DFT results

Formula	Symmetry	System	Method	Remark	Result
In2AlNP2	P1	S incorporated on the N sublattice (S_N) (next to 4 In), 1 in 4	GGA-PBEsol	-	substitution energy -1.5 eV
AlAsSe3	C2/m	I incorporated on the Se sublattice (I_Se) (next to 2 Al and 1 As), 1 in 18	r2SCAN+D3(BJ)-ATM	-	substitution energy 0.7 eV
LiCdBO3	P-6	neutral Cd vacancy, 36-atom cell, from the pure elements	GGA-PBEsol	doubtful	defect formation energy 4.7 eV
Hf6PdSb	Pm-3	-	PBEsol+DMFT	-	largest lasting magnetic moment of any d shell in the paramagnetic regime 0.000 Bohr magnetons; largest instantaneous d-electron local moment 0.858 Bohr magnetons; QP mass enhancement 1.001
Hf2VS4Te2	-	neutral S vacancy (next to 1 Hf and 2 V) in a sheet, 27-atom cell	r2SCAN+D3(BJ)	-	WF 5.3 eV
Pd3AuP8	R-3	S incorporated on the P sublattice (S_P) (next to 1 P and 3 Pd), 6.25% S	TASK	-	DOS within ~0.4 eV of E_F 0.365 states/eV per atom
MgLa2Sn9	P4/mmm	neutral Sn-site vacancy (V_Sn) (site 3 of 4), 24-atom cell, from the pure elements	HSE	doubtful: it includes the strain energy of another functional's geometry	defect formation energy 1.1 eV
alpha2-trititanium aluminide	-	Li incorporated on the Ti sublattice (Li_Ti), 1 in 18	r²SCAN	-	calculated E_LUMO − E_HOMO 0.000 eV
PdAu2Sn2	C2/c	(001) facet, 13.1 Å film	rev-vdW-DF2	-	calculated energy gap 0.0 eV
GaAl4N5	I4/m	(110) surface, 9.1 Å film	vdW-DF3-opt2	-	E_vac − E_CBM 3.1 eV
Hf2PSe2	R-3m	2D sheet, 1 layer	DFT-LDA	-	ΔE_f -1.4 eV/atom
Co2IrCu3Al3	Fmm2	-	r²SCAN	-	average bond length from Ir to its 8 closest atoms 2.533 Å
HfPTe	C2/m	-	r²SCAN	-	a 6.741 Å; b-axis length 13.13 Å; unit cell dimension c 3.658 Å
MgZr2	-	(10-11) film, about 14 Å thick	HSE	-	calculated energy gap 0.0 eV
Zr3Co2PdAl3	P31m	neutral Pd on the Zr site (Pd_Zr), 27-atom cell, from the pure elements	SevenNet-l3i5 (machine-learned potential)	doubtful: it relaxed to a cell whose proportions differ from the given one's by over 8%	defect formation energy 0.4 eV
Ra2GeO4	I4/mmm	(001) facet, 6.7 Å film	HSE	-	calculated lowest direct bandgap 2.884 eV
WMo2VSe8	Pmm2	neutral Se-site vacancy (v_Se) (next to 1 Mo and 2 V), 24-atom cell, from the pure elements	MACE-MPA-0 (machine-learned potential)	doubtful: it includes the strain energy of another functional's geometry	defect formation energy 2.1 eV
Mn6Ge2P	P-62m	-	GGA-PBEsol	doubtful: it relaxed to a cell whose proportions differ from the given one's by over 8%; without LO-TO splitting	maximum zone-center phonon frequency (no LO-TO splitting) 495 cm^-1
Hf2TaSe6	R-3	-	SCAN+rVV10	-	average volume per atom 24 Å3/atom
Cs2Ga2As2O	C2/m	(110) surface, 3.8 Å film	DFT-LDA	-	calculated lowest direct bandgap 1.133 eV
Ag2GeTe3	Imm2	(010) facet, 13.1 Å film	r2SCAN+SOC	doubtful: it includes the strain energy of another functional's geometry	γ_surf 0.2 J/m²
epsilon-tantalum(III) nitride	P-62m	Ce incorporated on the Ta sublattice (Ce_Ta) (3-fold site), 1 in 18	GGA-PBEsol	-	substitution energy 1.2 eV
Zn5S2SeTe2	Cm	(010) facet, 6.0 Å film	HSE12	doubtful: the step to a band edge, which was taken from another method's bands, may not hold here	E_vac − E_CBM 3.2 eV
Ti2TaMo3	P3m1	(11-20) facet, 4.5 Å film	r2SCAN+SOC	-	calculated energy gap 0.0 eV